DFT results

The nitrogen–carbon complex (N_Ge–C_Ge) in germanium (Ge) (spin-polarized, total moment 0 μB at charge state -1 and 1 μB at charge state -2, not the lowest-energy structure but a metastable one at charge state -1) was studied in DFT-HSE06 (remark: it has rearranged away from the named sites; one charge is never the lowest (negative U); depends on the cell's size), where its mass-weighted displacement ΔQ between the charge states (-1/-2) equals 2.88 amu^½ Å and its largest displacement of an atom between the charge states (-1/-2) equals 0.13 Å.
C_i near the Al2O3/4H-SiC(0001) interface (Al2O3/4H-SiC(000-1) C-face interface 2, 0.6 Å into the amorphous Al2O3, neighbours 1 C, 1 O at q = +2 and 1 Al, 1 C, 1 O at q = -4) was studied in DFT-HSE06 (remark: one site in one model; one charge is only metastable; includes a wider rearrangement of the stack; this method missed its lab check; includes rebonding), where its mass-weighted displacement ΔQ between the charge states (+2/0) equals 21.4 amu^½ Å.
Cobalt at a substitutional site (Co_C) in cubic diamond (carbon) (M_tot = 2 μ_B at q = -1, M_tot = 3 μ_B at q = -2) was studied in DD-r2SCAN, where its mass-weighted displacement ΔQ between the charge states (-1/-2) equals 0.77 amu^½ Å and its largest displacement of an atom between the charge states (-1/-2) equals 0.10 Å.
Within DFT-HSE06, interstitial hydrogen near the interface between GeO2 and Ge(001) (1.9 Å from interface 2 in a-GeO2, bonded to 1 O for q = +1 and to 1 Ge for q = -1) (remark: one site in one model; one charge is only metastable; its rebonding leaves an atom further out short of a bond; this method missed its lab check; includes rebonding) is found to have a mass-weighted displacement ΔQ between the charge states (+1/-1) of 15.8 amu^½ Å.
Within DFT-HSE06, a silicon-for-aluminum substitution (Si_Al) in theta-aluminium oxide (4-coordinate Al site, mean Al–O bond length 1.77 Å, spin-only moments 1 μB (charge 0) and 0 μB (charge -1)) (remark: one charge is never the lowest (negative U)) is found to have a mass-weighted displacement ΔQ between the charge states (0/-1) of 1.69 amu^½ Å and a largest displacement of an atom between the charge states (0/-1) of 0.15 Å.
The vacancy–magnesium complex (Va_O–Mg_Hf) in ordered Hf0.5Zr0.5O2 (space group No. 7) (2Hf+1Zr-coordinated O site (mean 2.11 Å), net spin polarization 0 μB in the +2 charge state and 1 μB in the +1 charge state) was studied in DFT-HSE06 (remark: one charge is never the lowest (negative U)), where its mass-weighted displacement ΔQ between the charge states (+2/+1) equals 6.23 amu^½ Å and its largest displacement of an atom between the charge states (+2/+1) equals 0.83 Å.
A nitrogen-for-oxygen substitution (N_O) in rhombohedral perovskite lanthanum aluminum oxide (spin-polarized, total moment 0 μB at charge state +3 and 1 μB at charge state +2, not the lowest-energy structure but a metastable one at charge state +3) was studied in DFT-HSE06 (remark: one charge is never the lowest (negative U)), where its mass-weighted displacement ΔQ between the charge states (+3/+2) equals 8.28 amu^½ Å and its largest displacement of an atom between the charge states (+3/+2) equals 1.16 Å.
The nitrogen–lithium complex (N_O–Li_Zn) in IGZO (InGaZnO4) (space group No. 10) (no cation disorder, O site with first shell of 2 Ga + 2 Zn at mean distance 2.03 Å, net spin moment 1 μB in charge state +1 and 0 μB in charge state 0) was studied in HISS (remark: one charge is never the lowest (negative U)), where its mass-weighted displacement ΔQ between the charge states (+1/0) equals 3.43 amu^½ Å and its largest displacement of an atom between the charge states (+1/0) equals 0.25 Å.
Within HISS, the hydrogen–calcium complex (H_i–Ca_Al) in aluminum nitride (AlN) (M_tot = 1 μ_B at q = +1, M_tot = 0 μ_B at q = 0) is found to have a mass-weighted displacement ΔQ between the charge states (+1/0) of 1.47 amu^½ Å and a largest displacement of an atom between the charge states (+1/0) of 0.14 Å.
Mg on Ti's site in anatase TiO2 (space group I41/amd) (net spin 1 μB at charge -1 and 0 μB at charge -2) was studied in DD-r2SCAN (remark: one charge is never the lowest (negative U)), where its mass-weighted displacement ΔQ between the charge states (-1/-2) equals 2.61 amu^½ Å and its largest displacement of an atom between the charge states (-1/-2) equals 0.22 Å.
Within DFT-r2SCAN, a copper-for-gallium substitution (Cu_Ga) in gallium(III) phosphide (GaP) (M_tot = 2 μ_B at q = 0, M_tot = 1 μ_B at q = -1) is found to have a mass-weighted displacement ΔQ between the charge states (0/-1) of 1.28 amu^½ Å and a largest displacement of an atom between the charge states (0/-1) of 0.06 Å.
The gallium–boron complex (Ga_Si–B_Si) in silicon (Si) (M_tot = 0 μ_B at q = 0, M_tot = 1 μ_B at q = -1) was studied in HISS (remark: the spin is unsure), where its mass-weighted displacement ΔQ between the charge states (0/-1) equals 4.21 amu^½ Å and its largest displacement of an atom between the charge states (0/-1) equals 0.47 Å.
A nitrogen-on-boron antisite (N_B) in hexagonal boron nitride (M_tot = 0 μ_B at q = +2, M_tot = 1 μ_B at q = +1) was studied in HISS, where its mass-weighted displacement ΔQ between the charge states (+2/+1) equals 0.50 amu^½ Å and its largest displacement of an atom between the charge states (+2/+1) equals 0.05 Å.
The vacancy–phosphorus complex (Va_Si–P_Si) in 4H-silicon carbide (Si h site and Si k site, spin polarization 3 μB at q=0, 2 μB at q=-1, metastable atomic arrangement at q=0) was studied in DFT-HSE06, where its mass-weighted displacement ΔQ between the charge states (0/-1) equals 0.71 amu^½ Å and its largest displacement of an atom between the charge states (0/-1) equals 0.08 Å.
Within DFT-HSE06, the zirconium–zirconium complex (Zr_Hf–Zr_Hf) in monoclinic hafnium dioxide (space group No. 14) (M_tot = 0 μ_B at q = 0, M_tot = 1 μ_B at q = -1) is found to have a mass-weighted displacement ΔQ between the charge states (0/-1) of 1.94 amu^½ Å and a largest displacement of an atom between the charge states (0/-1) of 0.17 Å.
interstitial N near the interface of HfO2/SiO2 on Si(001) (model 2) (0.3 Å into the amorphous SiO2 from interface 3, the second interface of SiO2 with HfO2, bonded to 1 Hf + 1 O + 1 Si at charge 0, bonded to 1 O + 2 Si at charge -1) was studied in DFT-HSE06 (remark: one site in one model; one charge is only metastable; its depth differs with its charge; this method missed its lab check; includes rebonding), where its mass-weighted displacement ΔQ between the charge states (0/-1) equals 18.1 amu^½ Å.
oxygen vacancy near the interface of (0001)-oriented GaN with HfO2 (interface 2 between GaN (N face, (000-1)) and amorphous HfO2, 3.9 Å into the HfO2, 4 Hf nearest neighbours) was studied in DFT-HSE06 (remark: one site in one model; one charge is only metastable; the defect moves or rebonds away from this site; a lower structure may be missing; this method missed its lab check; includes rebonding), where its mass-weighted displacement ΔQ between the charge states (+2/0) equals 12.9 amu^½ Å.
Within DFT-r2SCAN, an arsenic-for-oxygen substitution (As_O) in zinc(II) oxide (ZnO) (M_tot = 0 μ_B at q = +3, M_tot = 1 μ_B at q = +2) (remark: it has rearranged away from the named sites; the same atoms are lower as another defect; one charge is never the lowest (negative U)) is found to have a mass-weighted displacement ΔQ between the charge states (+3/+2) of 13.57 amu^½ Å and a largest displacement of an atom between the charge states (+3/+2) of 1.01 Å.
Mg on Si's site next to Ti on Si's site in β-Si3N4 (space group P63/m) (net spin 0 μB at charge -2 and 1 μB at charge -3) was studied in DD-r2SCAN (remark: the pair isn't bound at some charges), where its mass-weighted displacement ΔQ between the charge states (-2/-3) equals 1.01 amu^½ Å and its largest displacement of an atom between the charge states (-2/-3) equals 0.10 Å.
S on O's site next to a vacancy of O in beta-Ga2O3 (space group C2/m) (on the O site with 3 Ga neighbours at a mean 1.91 Å and the O site with 3 Ga neighbours at a mean 1.91 Å, net spin 0 μB at charge +2 and 1 μB at charge +1, in a metastable form at charge +2) was studied in DFT-r2SCAN (remark: one charge is never the lowest (negative U)), where its mass-weighted displacement ΔQ between the charge states (+2/+1) equals 7.33 amu^½ Å and its largest displacement of an atom between the charge states (+2/+1) equals 0.80 Å.
Within HISS, an antimony-for-lanthanum substitution (Sb_La) in A-type lanthanum(III) oxide (spin-polarized, total moment 0 μB at charge state +2 and 1 μB at charge state +1, not the lowest-energy structure but a metastable one at charge state +1) (remark: one charge is never the lowest (negative U)) is found to have a mass-weighted displacement ΔQ between the charge states (+2/+1) of 7.66 amu^½ Å and a largest displacement of an atom between the charge states (+2/+1) of 0.85 Å.
A nitrogen-for-oxygen substitution (N_O) in alpha-quartz germanium oxide (spin-polarized, total moment 1 μB at charge state +2 and 2 μB at charge state +1, not the lowest-energy structure but a metastable one at charge state +1) was studied in DFT-r2SCAN (remark: it has rearranged away from the named sites; the same atoms are lower as another defect), where its mass-weighted displacement ΔQ between the charge states (+2/+1) equals 7.56 amu^½ Å and its largest displacement of an atom between the charge states (+2/+1) equals 0.41 Å.
an O vacancy in the interfacial region of orthorhombic HfO2(100) on amorphous SiO2 (z = 3.3 Å into a-SiO2 (z = 0 at interface 2), bonding neighbors: 2 Si) was studied in DFT-HSE06 (remark: one site in one model; this method missed its lab check; includes rebonding), where its mass-weighted displacement ΔQ between the charge states (+2/0) equals 13.6 amu^½ Å.
The vacancy–tin complex (Va_Ga–Sn_Ga) in gallium(III) arsenide (GaAs) (M_tot = 1 μ_B at q = -1, M_tot = 0 μ_B at q = -2) was studied in DFT-HSE06, where its mass-weighted displacement ΔQ between the charge states (-1/-2) equals 3.08 amu^½ Å and its largest displacement of an atom between the charge states (-1/-2) equals 0.21 Å.